Computed values

GGA-PBEsol gives CaCdSn in P-62m a mean atomic volume of 25.7 A^3/atom.
HSE06@PBE predicts that Sn2GeSiO8 in Pmmm (+0.8% uniaxial strain parallel to [100]) has a computed E_gap of 2.65 eV.
r²SCAN predicts that W3MoO12 in Cm (remark: doubtful) has a m_e* of 0.42 m_e.
SevenNet-l3i5 (machine-learned potential) gives Co3Pd5Ni2 in P3m1 (+3% uniaxial strain parallel to [11-20]) a mean atomic volume of 13.5 A^3/atom.
PET-OMat-S (machine-learned potential) gives PbSnSTe in P4/mmm a shear modulus (VRH average) of 21.14 GPa, an E_Hill of 54.69 GPa, a c11 of 71.66 GPa, a c12 of 48.12 GPa, a c13 of 12.73 GPa and a c33 of 107.3 GPa.
GFN1-xTB (tight binding) gives In6P5N in P31m a mean atomic volume of 24.9 A^3/atom.
HSEsol predicts that Al2Ga4P3As3 in P1 (-1% uniaxial strain along [010]) has a computed E_gap of 1.89 eV.
GGA-PBEsol predicts that PTaO4 in Cmmm (+3% uniaxial strain parallel to [010]) has a lattice parameter a of 6.478 Å, a unit cell dimension b of 6.751 Å, a unit cell dimension c of 2.649 Å, a D_calc of 7.912 g/cm³, a ⟨d_NN⟩ of 1.785 Å and a shortest center-to-vertex distance in the O coordination polyhedron of 1.705 Å.
GGA-PBEsol predicts that Mo2Pt4NiSi5 in Pm (+1% uniaxial strain parallel to [001]) has a mean atomic volume of 14.5 A^3/atom.
GGA-PBEsol predicts that TaNbAsP in Imm2 (biaxially strained by -3.6% in the (010) plane) has an electronic DOS in a window of about ±0.2 eV centered on the Fermi energy of 0.153 states/eV per atom, a mean Fermi velocity ⟨v_F⟩ of 3.814 10⁵ m/s, an elastic strain energy of 39.15 meV/atom and a half-trace of the in-plane stress tensor (compression negative) of -10.80 GPa.
AM05 gives SnAs in Fm-3m (at the lattice parameters of SnP) a K_0 of 114 GPa.
MACE-MPA-0 (machine-learned potential) predicts that Bi3SbSe3Te3 in Cm (biaxially strained by +3% in the (001) plane) has a mean atomic volume of 34.0 A^3/atom.
GGA-PBEsol predicts that MgCd2HgS4 in P1 (P1 site ordering, fraction of unlike pairs = 67%) has a m_e* of 0.14 m_e.
SevenNet-0 (machine-learned potential) predicts that CdZnO2 in R-3m has a mean atomic volume of 11.9 A^3/atom.
GGA-PBE gives Ni3Fe in C2/m (biaxially strained by -0.5% in the (001) plane) a lattice parameter a of 8.260 Å, a unit cell dimension b of 2.487 Å, a unit cell dimension c of 4.366 Å, a D_calc of 8.711 g/cm³, a ⟨d_NN⟩ of 2.487 Å and a shortest center-to-vertex distance in the Fe coordination polyhedron of 2.487 Å.
In the lab, unstrained AgZn (phase not stated) shows a band gap of 0 eV (metallic, no gap). GGA-PBE predicts that B2 AgZn (+0.5% uniaxial strain parallel to [111]) has a computed E_gap of 0.00 eV.
GGA-PBEsol gives CsAuBr2Cl in Cm (+3.38% [100]/[010] shear strain) an elastic strain energy of 0.555 meV/atom and a τ_shear of 0.167 GPa.
r²SCAN gives Ti2SnSiO8 in Pmmm (external pressure of 8 GPa) a lattice parameter a of 2.925 Å, a unit cell dimension b of 6.365 Å, a unit cell dimension c of 6.425 Å, a D_calc of 5.143 g/cm³, a ⟨d_NN⟩ of 1.880 Å and a shortest center-to-vertex distance in the O coordination polyhedron of 1.841 Å.
DFT-LDA predicts that KLaO2 in R-3m (biaxially strained by +3.6% in the (10-10) plane, cell otherwise fixed) (remark: without LO-TO splitting) has a maximum zone-center phonon frequency (no LO-TO splitting) of 400 cm-1.
GGA-PBEsol gives Ba3Si2 in P43212 (remark: without LO-TO splitting) a maximum zone-center phonon frequency (no LO-TO splitting) of 342 cm-1.
GGA-PBEsol predicts that MnPt in P4/mmm (+3% biaxial strain in the (001) plane) has a net spin moment of 0.00 μB/atom.
PET-OMat-S (machine-learned potential) predicts that MnTaN2 in P-6m2 (remark: not the ground state) has a formation enthalpy of -0.63 eV atom⁻¹.
non-SCC DFTB+LJ (tight binding) gives a two-dimensional (2D) nanosheet of BN (uniaxially strained by +1.2% along a shortest lattice vector) a computed direct band gap of 3.916 eV.
DFT-LDA predicts that GeSb in F-43m has a density of states at the Fermi level of 1.166 states/eV per atom and a mean Fermi velocity ⟨v_F⟩ of 4.702 10⁵ m/s.
r2SCAN+rVV10 predicts that HfPtSe4 in C2/m (biaxially strained by +2% in the (100) plane, cell otherwise fixed) has a computed E_gap of 0.29 eV.
PET-OMat-S (machine-learned potential) gives HfSi5C3Ge3 in P3m1 a lowest zone-center optical phonon frequency (negative if imaginary) of -80.79 cm-1.
GGA-PBEsol gives Pt4Ni4Ge3Si5 in Pm (+3.6% uniaxial strain parallel to [010]) a lattice parameter a of 5.336 Å, a unit cell dimension b of 3.626 Å, a unit cell dimension c of 11.56 Å, a D_calc of 10.20 g/cm³, a ⟨d_NN⟩ of 2.358 Å and a shortest center-to-vertex distance in the Ni coordination polyhedron of 2.294 Å.
GGA-PBE gives GaB2N2As in P3m1 (external pressure of 2.5 GPa) a mean atomic volume of 10.5 A^3/atom.
PET-OMAD-S (machine-learned potential) predicts that Pb2Si3C5 in R3m has a c44 of 61.77 GPa.
MACE-MPA-0 (machine-learned potential) predicts that BaCa2P2 in Cmc21 has a lowest zone-center optical phonon frequency (negative if imaginary) of 54.42 cm-1.
GGA-PBE gives ZrO2 in Pca21 (+1.6% uniaxial strain parallel to [001]) a hole effective mass m_h* harmonically averaged over directions of 1.954 m_e, an elastic strain energy of 2.707 meV/atom and an axial stress under uniaxial loading (tensile positive) of 4.950 GPa.
r²SCAN predicts that Ti8C5 in R-3m has an electronic DOS in a window of about ±0.4 eV centered on the Fermi energy of 0.469 states/eV per atom.